Simulation summary

Task: estimate the r2SCAN meta-GGA result for a C vacancy near the interface of SiO2 on the polar faces of 4H-SiC (model 3) (1.2 Å into the 4H-SiC from interface 1, the Si face, (0001), of 4H-SiC against SiO2, at a site bonded to 4 Si) (remark: one site in one model; not converged with the cell's size; the same calculation in HSE06 missed its lab check).
Answer: Hubbard U of the defect level, U_eff, with q = -1 as the middle charge state 0.17 eV

Task: estimate the HSE06 hybrid DFT result for V_O near the a-ZrO2/a-SiO2 interface (5.6 Å deep in the a-SiO2 layer measured from interface 2, bonded to 2 Si) (remark: one site in one model; includes a wider rearrangement of the stack; not converged with the cell's size; this method missed its lab check).
Answer: Hubbard U of the defect level, U_eff, with q = +1 as the middle charge state -0.91 eV

Task: estimate the HSE06 hybrid DFT result for oxygen interstitial near the heterointerface of an amorphous ZrO2 film on amorphous Al2O3 (in amorphous Al2O3, 4.9 Å away from interface 1, relaxed coordination 2 × Al + 1 × O in charge state +2 and 4 × Al in charge state -2) (remark: one site in one model; not converged with the cell's size; this method missed its lab check).
Answer: Hubbard U of the defect level, U_eff, with q = +1 as the middle charge state 0.84 eV

Q: What does HSE06+D3(BJ) give for V_W in the near-interface region of amorphous HfO2 on a WSe2 monolayer (3.2 Å from interface 2 on the monolayer WSe2 side, 6-fold Se-coordinated site) (remark: one site in one model; the carrier is trapped on other atoms nearby; not converged with the cell's size; a broken-symmetry spin state; this method missed its lab check)?
A: The Hubbard U of the defect level, U_eff, with q = -2 as the middle charge state is 0.36 eV and the Hubbard U of the defect level, U_eff, with q = -3 as the middle charge state is 0.28 eV.

Q: What does TASK give for hydrogen interstitial near the heterointerface of an amorphous HfO2 film on amorphous SiO2 (0.8 Å from interface 1 in a-HfO2, bonded to 1 O for q = +1 and to 2 Hf for q = -1) (remark: one site in one model; the H stays a proton, with its electrons on the stack's own atoms; the same calculation in HSE06 missed its lab check)?
A: The Hubbard U of the defect level, U_eff, with q = 0 as the middle charge state is -3.40 eV.

Task: estimate the HSE06 hybrid DFT result for interstitial H near the interface of Al2SiO5 on GaN(0001) (2.5 Å into the amorphous Al2SiO5 from interface 1, the Ga face, (0001), of GaN against Al2SiO5, bonded to 1 O at charge +1, bonded to 1 Al + 1 Si at charge -1) (remark: one site in one model; includes a wider rearrangement of the stack; this method missed its lab check).
Answer: Hubbard U of the defect level, U_eff, with q = 0 as the middle charge state -4.09 eV

Q: What does TASK give for N on O's site near the interface of Al2O3 on GaN(0001) (1.1 Å into the amorphous Al2O3 from interface 1, the Ga face, (0001), of GaN against Al2O3, at a site bonded to 2 Al + 1 Ga) (remark: one site in one model; includes a wider rearrangement of the stack; not converged with the cell's size; its depth differs with its charge; the same calculation in HSE06 missed its lab check)?
A: The Hubbard U of the defect level, U_eff, with q = +3 as the middle charge state is 0.18 eV and the Hubbard U of the defect level, U_eff, with q = +2 as the middle charge state is 0.71 eV.

Q: What does HSE06 hybrid DFT give for an O vacancy in the interfacial region between an amorphous Al2O3 film and the ZnO(11-20) substrate (interface 2, 3.9 Å into ZnO, 4×Zn coordination) (remark: one site in one model; this method missed its lab check)?
A: The Hubbard U of the defect level, U_eff, with q = +1 as the middle charge state is -0.51 eV.

Task: estimate the DD-PBE0 result for a substitutional nitrogen impurity (N_O) in an amorphous oxide of Ga and Zn in the atomic ratio 2:1 (O site, d(Ga–O) = 1.82, 1.95 Å and d(Zn–O) = 1.98 Å in the defect-free cell) (remark: a learned potential made the glass; not checked against measurements, and a related check on crystals missed; a single hole may be bound too weakly; one site in one model).
Answer: effective correlation energy U 0.27 eV

Q: What does r2SCAN meta-GGA give for an O vacancy defect near the Si(001)–nitrided SiO2 interface (4.0 Å deep in the a-SiO2 layer measured from interface 1, bonded to 2 Si) (remark: one site in one model; the same calculation in HSE06 missed its lab check)?
A: The Hubbard U of the defect level, U_eff, with q = +1 as the middle charge state is -1.68 eV.

Q: What does TASK give for interstitial O near the interface of amorphous Al2O3 on amorphous In3GaZn2O8 (6.2 Å into the amorphous In3GaZn2O8 from interface 2, bonded to 1 In + 2 O at charge +2, bonded to 2 In + 1 Zn at charge -2) (remark: one site in one model; the defect moves or rebonds away from this site; its depth differs with its charge; the same calculation in HSE06 missed its lab check)?
A: The Hubbard U of the defect level, U_eff, with q = 0 as the middle charge state is 0.69 eV.

Q: What does r2SCAN meta-GGA give for an Al vacancy in the interfacial region of pseudomorphic Al0.25Ga0.75N on GaN(0001) (in Al0.25Ga0.75N, 6.1 Å from interface 2 (GaN (000-1), N face, against Al0.25Ga0.75N), 4 N neighbours) (remark: one site in one model; the defect moves or rebonds away from this site; the same calculation in HSE06 missed its lab check)?
A: The Hubbard U of the defect level, U_eff, with q = +3 as the middle charge state is 0.84 eV.